DFT results

| Compound | Case | Method | Remark | Result |
|---|---|---|---|---|
| Cu(cyclo[CH2CH2CHCHCH2CHCHCH])(hfac) adsorbed on Cu(111) | hfac: hexafluoroacetylacetonate | optB88-vdW//rev-vdW-DF2 | the same calculation in rev-vdW-DF2 missed its lab check; some starts fell apart, so it may be short-lived | formation energy (against Cu(s), CH4(g), H2O(g), HF(g) and H2(g)) 16.88 eV |
| single Cs atom on freestanding pristine monolayer 1H-TaS2 | - | RPBE on rev-vdW-DF2 geometries | not checked against measurements | barrier to pass through the sheet from where it lands 12.94 eV |
| gaseous SeHMe | name: hydrido(methyl)selenium | ωB97M-V//ωB97X-D3(BJ) | not checked against measurements; spin-contaminated; not a one-electron transition, so may not be a spectrum's first strong band; the ion is at best metastable | anion vertical detachment energy (the anion is in loosely held pieces) 1.99 eV |
| gas-phase reaction GaH2(tBu) → GaH3 + Me2C=CH2 | - | ωB97M-V//PBE0-D3(BJ) | this method missed its lab check | activation enthalpy at 298 K (one step) 136.9 kJ/mol; Gibbs energy of activation at 298 K and 1 bar (one step) 145 kJ/mol; Gibbs energy of activation at 500 K and 1 bar (one step) 149 kJ/mol; Gibbs energy of activation at 700 K and 1 bar (one step) 154 kJ/mol |